Calculated properties

Within DFT-r2SCAN, In3 N2 P1 (100) in Imm2 (5.6 Å thick) is found to have an E_vac − E_VBM of 5.22 eV.

Ag2 Al4 Cu3 Ti1 (010) in Cm (6.2 Å thick) was studied in DFT-HSE06, where its near-Fermi-level density of states (DOS, window half-width ≈ 0.2 eV) equals 0.252 states/eV per atom.